Calculated properties

CaHgO₂ in R-3m, no. 166 by Boltzmann equation in r²SCAN → fractional contribution of intermode tunnelling to κph at room temperature from the phonon Boltzmann equation in r2SCAN 0.99 %, lattice thermal conductivity anisotropy ratio κ_max/κ_min at room temperature (BTE, r2SCAN) 1.49, smallest principal value of the lattice thermal conductivity tensor at room temperature calculated with the r²SCAN functional 14.49 W/(m·K), mean phonon Γ/ω at room temperature (r2SCAN BTE) 2.16 %, r2SCAN BTE lattice thermal conductivity at room temperature, averaged over x, y and z 16.84 W/(m·K)
Sr₃AsP₂ in P-62m, no. 189 by Boltzmann equation in r²SCAN → fractional contribution of intermode tunnelling to κph at room temperature from the phonon Boltzmann equation in r2SCAN 4.58 %, lattice thermal conductivity anisotropy ratio κ_max/κ_min at room temperature (BTE, r2SCAN) 1.04, lowest directional κL at room temperature (r2SCAN, phonon BTE) 3.64 W/(m·K), mean phonon Γ/ω at room temperature (r2SCAN BTE) 1.49 %, r2SCAN BTE lattice thermal conductivity at room temperature, averaged over x, y and z 3.69 W/(m·K)